{"compound": "α-cristobalite SiO2(101) with 4.9 single silanols per nm²", "system": "band of the torsion of OH bonded to Si (one mode per cell) at the reacting site after the step O-Ru(C5H5)* + H2O + H2O → O-Ru(OH)* + CpH + H2O (earlier: RuCp2 binds at O-H and loses Cp as CpH), 1.6 nm² cell", "method": "rev-vdW-DF2", "remark": "such values missed their lab check in r2SCAN+rVV10; the product may have lower forms", "vibrational frequency in the harmonic approximation [1/cm]": 802}